Computed values

Ba2Zn3F10 in C2/m
functional: r2SCAN
mean electron mass: 0.53 m_e

FeCoRh6 in P4/mmm, #123
functional: r2SCAN
magnetisation: 0.88 T
spin polarisation at Fermi level: -20 %